Simulation summary

Calculations on Cs2H2SSe (space group P-1) with r2SCAN+D3(BJ) yield an electron effective mass of 0.40 m0.
With optB88-vdW, we obtain for Ca3Pd8Au (space group Cm) a density of electronic states g(E) within roughly 0.4 eV on either side of the Fermi level of 0.569 states/eV per atom.
With r²SCAN, we obtain for Te substituting for P (9-fold site) in Ca2Ni12P7 (space group P-6) (1 in 14) (remark: doubtful: the average over energy may be far from the value at the Fermi level itself, and can even change the other way) a density of electronic states g(E) within roughly 0.4 eV on either side of the Fermi level of 0.526 states/eV per atom.
With r²SCAN, we obtain for the (11-20) BaPdCuGa surface (space group #160) (4.4 Å film) a workfunction of 3.04 eV.
Calculations on Bi at the Hf position (Bi_Hf) in ordered Hf0.5Zr0.5O2 (space group #109) (1 in 4) with SCAN+rVV10 yield a total spin magnetic moment of the cell of 1 Bohr magnetons and a maximum atom-resolved spin moment of 0.221 Bohr magnetons.
With GGA-PBEsol, we obtain for Hf4SbAsP2 (space group #187) (remark: without LO-TO splitting) a highest phonon wavenumber at q = 0 (without LO–TO splitting) of 388 cm^-1.
Calculations on Ge substituting for Si (next to 2 Ni) in HfPt2NiSi4 (space group Pm) (1 in 16) with r²SCAN yield a density of electronic states g(E) within roughly 0.4 eV on either side of the Fermi level of 0.339 states/eV per atom.
With GGA-PBEsol, we obtain for the (100) Cu8Se surface (space group #139) (7.8 Å film) a surface energy of 1.29 J m⁻².
Calculations on Ni at the Rh position (Ni_Rh) in RhPt2 (space group #139) (1 in 9) with r²SCAN yield a density of electronic states g(E) within roughly 0.4 eV on either side of the Fermi level of 1.280 states/eV per atom, a near-E_F spin polarization of -3.54 % and a maximum atom-resolved spin moment of 1.132 Bohr magnetons.
Calculations on Si at the Sb position (Si_Sb) in stibioclaudetite (SbAsO3) (1 in 8) with rVV10 yield a total spin magnetic moment of the cell of 1 Bohr magnetons and a maximum atom-resolved spin moment of 0.140 Bohr magnetons.
Calculations on CoTeS2 (space group #166) with HSE yield a density of electronic states g(E) within roughly 0.4 eV on either side of the Fermi level of 0.223 states/eV per atom.
With GGA-PBEsol, we obtain for the (110) Mg2Au3Bi surface (space group #123) (9.4 Å film) (remark: doubtful) a density of electronic states g(E) within roughly 0.2 eV on either side of the Fermi level of 0.318 states/eV per atom.
With GGA-PBEsol, we obtain for neutral interstitial Ba (Ba_i) in Ba2CaAu (space group #160) (28-atom cell, from the pure elements) (remark: doubtful: the cell, or its vacuum, may be too small for this result) an E_form of -0.15 eV.
Calculations on the (110) YRhSb surface (space group #216) (6.9 Å film) with GGA-PBEsol yield a workfunction of 3.62 eV.
Calculations on WMoSi3C5 (space group #160) with PBEsol+DMFT yield a highest long-lived on-site d-electron moment in the paramagnetic (PM) phase of 0.148 Bohr magnetons and a largest instantaneous d-electron local moment of 1.741 Bohr magnetons.
Calculations on NiCo3 (space group #221) with DFT-LDA yield a calculated energy gap of 0.00 eV.
With GGA-PBEsol, we obtain for Fr2MgF4 (space group #139) a bulk modulus of 31 GPa.
With HSE, we obtain for In2SnTeO8 (space group #65) a calculated min. direct gap of 2.446 eV and a directionally averaged hole effective mass (harmonic mean) of 1.529 m0.
With r²SCAN, we obtain for SnGe4Si (space group Cm) an average distance between Ge and its 4 nearest neighbours of 2.488 Å.
Calculations on Sb at the Bi position (Sb_Bi) in CsBiO2 (space group #15) (1 in 8) with r²SCAN yield a ΔE_sub of -0.69 eV.
Calculations on ordered Cd0.4Hg0.6Te (space group #44) with r²SCAN yield an enthalpy of formation of -0.34 eV atom⁻¹.
With mBEEF, we obtain for the (100) LaRhAsO surface (space group #129) (8.2 Å film) (remark: doubtful: it includes the strain energy of another functional's geometry) a surface energy of 0.90 J m⁻².
With DFT-LDA, we obtain for the (10-10) Hf2AlB6 surface (space group #191) (18.5 Å film) (remark: doubtful: it includes the strain energy of another functional's geometry) a surface energy of 3.81 J m⁻².
Calculations on a (101) film of Lu2BiO2 (about 7 Å thick (on the ordered crystal's own axes), with Y for the outermost Lu) with HSE12+SOC yield a calculated energy gap of 0.00 eV.